Calculated properties

Compound, Space group, System, Theory, Remark, Result, observed
PtSeTe, C2/m, "neutral Se vacancy, 36-atom cell, from the pure elements", r2SCAN, doubtful: it includes the strain energy of another functional's geometry, ΔEf 1.7 eV, -
AlSc₂Y₂N₅, C2/m, "(110) surface, film thickness 12.1 Å", HSE06, -, IP 3.3 eV, -
GaNi₂Sc₃, P4/mmm, "(110) surface, film thickness 6.7 Å", PBEsol, -, surface energy σ 1.5 J m-2, -
AgAu₄Pd₄, I4/mmm, "(100) surface, film thickness 4.2 Å", r2SCAN, -, surface energy σ 1.5 J m-2, -
Al₃GdLa₂F₁₈, Immm, -, HSE06, -, magnetic moment 0.3 μ_B/atom, -
W₂TaHfSi₂, Fmm2, "Ti_{W} defect, doped with 12.5% titanium", PBEsol, -, density of states within about 0.4 eV of the Fermi energy 0.660 states/eV per atom, -
In₂Ti₂N, R3̄m, "(112̄0) surface, film thickness 9.4 Å", HSE06, -, density of states within about 0.2 eV of the Fermi energy 0.369 states/eV per atom, -
Ta4SiSe8, F-43m, "As substituting for Si, 1 in 4", PBEsol, -, density of states within about 0.4 eV of the Fermi energy 0.533 states/eV per atom, -
SnGe₅, P6₃mc, "Bi_{Ge} defect (site 4 of 5), 1 in every 40 substituted", r2SCAN, -, "lattice parameter a 4.145 angstrom; cell length c 20.41 angstrom; ⟨dNN⟩ (dopant site, 4-fold coordination) 2.738 angstrom; relative change in mean atomic volume 1.732 %", -
La5ZnPb3, P63/mcm, -, HSE06, -, density of states within about 0.4 eV of the Fermi energy 0.846 states/eV per atom; modulus of rigidity (Hill average) 23.93 GPa; aggregate Young's modulus Y (VRH) 61.84 GPa; elastic constant C11 95.17 GPa; elastic constant C12 46.34 GPa; elastic constant C13 29.66 GPa, -
TlPbRbBr₆, P312, -, PBEsol, -, electron effective mass 0.96 mₑ, -
RbK₃Ge₂I₈, Amm2, -, PET-MAD-S 1.6+D3(BJ) (machine-learned potential), -, ΔEf -1.3 eV/atom, -
NbZr₃Hf, P1̄, -, PBEsol, -, lowest zone-center optical phonon frequency (negative if imaginary) 46.35 cm⁻¹, -
4H-ZnS, P63mc, "Ca substituting for Zn (site 2 of 2), 1 in 16", DSH, -, calculated largest energy gap near the Fermi level 3.946 eV; calculated energy separation between the highest filled and lowest empty states 3.946 eV, "undoped ZnS (4H, P63mc): band gap = 3.85 eV"
SnSi7GeC, Cm, -, r2SCAN, -, density of states within about 0.4 eV of the Fermi energy 0.084 states/eV per atom; modulus of rigidity (Hill average) 63.91 GPa; aggregate Young's modulus Y (VRH) 156.7 GPa; mixing energy relative to SnSi₈C and SnGe₈C in the Cm structure -9.322 meV atom⁻¹; Voigt-Reuss-Hill Poisson ratio ν_VRH 0.226; empirical Vickers hardness estimate 9.650 GPa, -
PtCuNi₂Co, C2, -, EAM (force field), -, isotropic aggregate VS 2.284 km/s; Debye temperature ΘD from the average sound velocity 338.4 K, -